## water molecule taken up intact or as two OH groups by an amorphous oxide of indium, gallium and zinc in the atomic ratio 1:2:1, at a site beside a void where it rests at charge 0 as two hydroxyls, with O bonded to Ga at 1.88 Å, Ga at 1.90 Å, and O bonded to Ga at 1.98 Å, Ga at 2.00 Å
HISS results
remark: a learned potential made the glass; not checked against measurements, and a related check on crystals missed; one site in one model
energy difference ΔE (two hydroxyls minus intact molecule): -0.60 eV

## one added water molecule (whole or as two hydroxyls) in amorphous In-Ga-Zn oxide (In:Ga:Zn = 1:3:2), at a site beside a void where it rests at charge 0 as two hydroxyls, with O bonded to Ga at 1.86 Å, Zn at 1.94 Å, and O bonded to Ga at 1.87 Å
HSE results
remark: a learned potential made the glass; not checked against measurements, and a related check on crystals missed; one site in one model
energy difference ΔE (two hydroxyls minus intact molecule): -0.47 eV

## one added water molecule (whole or as two hydroxyls) in amorphous In-Ga oxide (In:Ga = 1:2), at a site beside a void where it rests at charge 0 as two hydroxyls, with O bonded to Ga at 1.92 Å, Ga at 2.12 Å, In at 2.48 Å, and O bonded to Ga at 1.98 Å, Ga at 1.98 Å
HSE06 (relaxed in HSE06) results
remark: a learned potential made the glass; not checked against measurements, and a related check on crystals missed; one site in one model
energy difference ΔE (two hydroxyls minus intact molecule): -1.14 eV

## water molecule taken up intact or as two OH groups by an amorphous oxide of indium, gallium and zinc in the atomic ratio 2:3:1, mean over sites next to voids
HISS results
remark: a learned potential made the glass; not checked against measurements, and a related check on crystals missed
energy difference ΔE (two hydroxyls minus intact molecule): -0.65 eV

## one excess H2O in molecular or dissociated (2 OH) form in a-InGaZnO₄ with its density lowered to 4.75 g/cm³, at a site beside a void where it rests at charge 0 as two hydroxyls, with O bonded to Zn at 2.08 Å, Zn at 2.13 Å, Zn at 2.16 Å, and O bonded to Zn at 1.99 Å, In at 2.12 Å
HSE results
remark: a learned potential made the glass; not checked against measurements, and a related check on crystals missed; one site in one model
energy difference ΔE (two hydroxyls minus intact molecule): -1.04 eV

## one added water molecule (whole or as two hydroxyls) in amorphous In-Zn oxide (In:Zn = 5:1), at a site beside a void where it rests at charge 0 as two hydroxyls, with O bonded to In at 2.12 Å, In at 2.12 Å, In at 2.19 Å, and O bonded to Zn at 2.13 Å, Zn at 2.15 Å, In at 2.16 Å
HSE results
remark: a learned potential made the glass; not checked against measurements, and a related check on crystals missed; one site in one model
energy difference ΔE (two hydroxyls minus intact molecule): -0.51 eV

## water molecule taken up intact or as two OH groups by an amorphous oxide of indium, gallium and zinc in the atomic ratio 2:1:2, at a site beside a void where it rests at charge 0 as two hydroxyls, with O bonded to Zn at 2.09 Å, In at 2.25 Å, In at 2.29 Å, and O bonded to Zn at 1.95 Å, In at 2.30 Å
HSE06 (relaxed in HSE06) results
remark: a learned potential made the glass; not checked against measurements, and a related check on crystals missed; one site in one model
energy difference ΔE (two hydroxyls minus intact molecule): -0.14 eV

## one added water molecule (whole or as two hydroxyls) in amorphous In-Ga oxide (In:Ga = 1:5), at a site beside a void where it rests at charge 0 as two hydroxyls, with O bonded to Ga at 1.88 Å, Ga at 1.90 Å, and O bonded to Ga at 1.96 Å, Ga at 2.10 Å
DD-PBE0 results
remark: a learned potential made the glass; not checked against measurements, and a related check on crystals missed; one site in one model
energy difference ΔE (two hydroxyls minus intact molecule): -0.32 eV

## one added water molecule (whole or as two hydroxyls) in amorphous In-Ga oxide (In:Ga = 2:1), at a site beside a void where it rests at charge 0 as two hydroxyls, with O bonded to Ga at 1.86 Å, In at 2.16 Å, and O bonded to Ga at 1.87 Å, In at 2.17 Å
r²SCAN results
remark: a learned potential made the glass; not checked against measurements, and a related check on crystals missed; one site in one model
energy difference ΔE (two hydroxyls minus intact molecule): -0.62 eV

## water molecule taken up intact or as two OH groups by an amorphous oxide of indium, gallium and zinc in the atomic ratio 3:1:1, at a site beside a void where it rests at charge 0 as a whole molecule, with O bonded to In at 2.33 Å, In at 2.59 Å
HSE06 (relaxed in HSE06) results
remark: a learned potential made the glass; not checked against measurements, and a related check on crystals missed; one site in one model
energy difference ΔE (two hydroxyls minus intact molecule): -0.01 eV

## one added water molecule (whole or as two hydroxyls) in amorphous In-Zn oxide (In:Zn = 1:2), at a site beside a void where it rests at charge 0 as two hydroxyls, with O bonded to Zn at 1.99 Å, In at 2.18 Å, In at 2.36 Å, and O bonded to In at 2.20 Å, In at 2.21 Å, Zn at 2.46 Å
HSE06 (relaxed in HSE06) results
remark: a learned potential made the glass; not checked against measurements, and a related check on crystals missed; one site in one model
energy difference ΔE (two hydroxyls minus intact molecule): -0.87 eV

## one added water molecule (whole or as two hydroxyls) in amorphous In-Zn oxide (In:Zn = 2:1), at a site beside a void where it rests at charge 0 as two hydroxyls, with O bonded to Zn at 2.00 Å, In at 2.17 Å, In at 2.56 Å, and O bonded to Zn at 1.93 Å, Zn at 1.98 Å, In at 2.55 Å
HSE06 (relaxed in HSE06) results
remark: a learned potential made the glass; not checked against measurements, and a related check on crystals missed; one site in one model
energy difference ΔE (two hydroxyls minus intact molecule): -0.65 eV

## one added water molecule (whole or as two hydroxyls) in amorphous In-Ga oxide (In:Ga = 1:1), at a site beside a void where it rests at charge 0 as two hydroxyls, with O bonded to In at 2.16 Å, In at 2.31 Å, In at 2.50 Å, and O bonded to Ga at 1.95 Å, In at 2.35 Å, In at 2.38 Å
r²SCAN results
remark: a learned potential made the glass; not checked against measurements, and a related check on crystals missed; one site in one model
energy difference ΔE (two hydroxyls minus intact molecule): -0.51 eV

## one added water molecule (whole or as two hydroxyls) in amorphous In-Ga-Zn oxide (In:Ga:Zn = 3:2:1), at a site beside a void where it rests at charge 0 as two hydroxyls, with O bonded to In at 2.11 Å, In at 2.14 Å, and O bonded to Zn at 1.99 Å, In at 2.06 Å
r²SCAN results
remark: a learned potential made the glass; not checked against measurements, and a related check on crystals missed; one site in one model
energy difference ΔE (two hydroxyls minus intact molecule): -0.49 eV

## one added water molecule (whole or as two hydroxyls) in amorphous In-Zn oxide (In:Zn = 1:3), at a site beside a void where it rests at charge 0 as two hydroxyls, with O bonded to Zn at 2.00 Å, Zn at 2.02 Å, Zn at 2.04 Å, and O bonded to In at 2.16 Å, Zn at 2.21 Å, Zn at 2.26 Å
HSE06 (relaxed in HSE06) results
remark: a learned potential made the glass; not checked against measurements, and a related check on crystals missed; one site in one model
energy difference ΔE (two hydroxyls minus intact molecule): -0.33 eV

## one added water molecule (whole or as two hydroxyls) in amorphous Ga-Zn oxide (Ga:Zn = 5:1), at a site beside a void where it rests at charge 0 as two hydroxyls, with O bonded to Ga at 1.97 Å, Ga at 2.08 Å, Ga at 2.11 Å, and O bonded to Ga at 1.86 Å, Ga at 2.15 Å
HISS results
remark: a learned potential made the glass; not checked against measurements, and a related check on crystals missed; one site in one model
energy difference ΔE (two hydroxyls minus intact molecule): -0.18 eV

## water molecule taken up intact or as two OH groups by an amorphous oxide of indium, gallium and zinc in the atomic ratio 10:1:1, at a site beside a void where it rests at charge 0 as two hydroxyls, with O bonded to In at 2.24 Å, In at 2.24 Å, In at 2.25 Å, and O bonded to Zn at 1.95 Å, In at 2.15 Å
r²SCAN results
remark: a learned potential made the glass; not checked against measurements, and a related check on crystals missed; one site in one model
energy difference ΔE (two hydroxyls minus intact molecule): -0.30 eV

## water molecule taken up intact or as two OH groups by an amorphous oxide of indium, gallium and zinc in the atomic ratio 4:1:1, at a site beside a void where it rests at charge 0 as two hydroxyls, with O bonded to In at 2.29 Å, In at 2.30 Å, In at 2.36 Å, and O bonded to In at 2.16 Å, In at 2.26 Å, In at 2.29 Å
HSE06 (relaxed in HSE06) results
remark: a learned potential made the glass; not checked against measurements, and a related check on crystals missed; one site in one model; includes a lasting rearrangement of the glass
energy difference ΔE (two hydroxyls minus intact molecule): -0.65 eV

## one added water molecule (whole or as two hydroxyls) in amorphous Ga-Zn oxide (Ga:Zn = 1:5), at a site beside a void where it rests at charge 0 as two hydroxyls, with O bonded to Ga at 1.83 Å, Zn at 1.89 Å, and O bonded to Zn at 1.97 Å, Zn at 2.07 Å
r²SCAN results
remark: a learned potential made the glass; not checked against measurements, and a related check on crystals missed; one site in one model; includes a lasting rearrangement of the glass
energy difference ΔE (two hydroxyls minus intact molecule): -0.04 eV

## water molecule taken up intact or as two OH groups by an amorphous oxide of indium, gallium and zinc in the atomic ratio 2:1:1, at a site beside a void where it rests at charge 0 as two hydroxyls, with O bonded to Ga at 1.86 Å, Zn at 1.95 Å, and O bonded to Ga at 2.03 Å, Zn at 2.05 Å, In at 2.21 Å
HSE06 (relaxed in HSE06) results
remark: a learned potential made the glass; not checked against measurements, and a related check on crystals missed; one site in one model
energy difference ΔE (two hydroxyls minus intact molecule): -0.66 eV

## one added water molecule (whole or as two hydroxyls) in amorphous Ga-Zn oxide (Ga:Zn = 2:1), at a site beside a void where it rests at charge 0 as two hydroxyls, with O bonded to Zn at 1.98 Å, Zn at 2.31 Å, and O bonded to Ga at 1.91 Å, Zn at 1.98 Å
DD-PBE0 results
remark: a learned potential made the glass; not checked against measurements, and a related check on crystals missed; one site in one model; includes a lasting rearrangement of the glass
energy difference ΔE (two hydroxyls minus intact molecule): 0.02 eV

## one added water molecule (whole or as two hydroxyls) in amorphous In-Ga-Zn oxide (In:Ga:Zn = 3:1:2), at a site beside a void where it rests at charge 0 as two hydroxyls, with O bonded to Zn at 1.90 Å, Zn at 1.96 Å, and O bonded to Zn at 1.93 Å, Zn at 2.04 Å, Zn at 2.13 Å
DD-PBE0 results
remark: a learned potential made the glass; not checked against measurements, and a related check on crystals missed; one site in one model; includes a lasting rearrangement of the glass
energy difference ΔE (two hydroxyls minus intact molecule): -1.26 eV

## one added water molecule (whole or as two hydroxyls) in amorphous In-Zn oxide (In:Zn = 1:1), at a site beside a void where it rests at charge 0 as two hydroxyls, with O bonded to In at 2.12 Å, Zn at 2.16 Å, Zn at 2.29 Å, and O bonded to Zn at 2.04 Å, In at 2.29 Å, In at 2.33 Å
HSE06 (relaxed in HSE06) results
remark: a learned potential made the glass; not checked against measurements, and a related check on crystals missed; one site in one model; includes a lasting rearrangement of the glass
energy difference ΔE (two hydroxyls minus intact molecule): -0.52 eV

## a-Ga₂O₃ containing one excess H2O as molecular water or two hydroxyls, at a site beside a void where it rests at charge 0 as two hydroxyls, with O bonded to Ga at 1.93 Å, Ga at 2.07 Å, Ga at 2.23 Å, and O bonded to Ga at 1.98 Å, Ga at 2.05 Å
DD-PBE0 results
remark: a learned potential made the glass; not checked against measurements, and a related check on crystals missed; one site in one model
energy difference ΔE (two hydroxyls minus intact molecule): -0.28 eV